Calculated properties

[rSCAN] rubidium magnesium manganese fluoride (Rb2MgMnF6) (P4/mmm, #123), +1.5% biaxial strain in the (001) plane (remark: not the ground state): largest single-site spin moment (m_max) = 4.619 Bohr magnetons